r²SCAN+U and HSE06 run on Sr2Mn2O5 in No. 55 finished: electronic permittivity = 4.88, ionic permittivity = 10.5, refractive index = 2.21, birefringence = 0.044, reflectance below the gap = 0.142, electronic polarisability = 15.3 Å³ per formula unit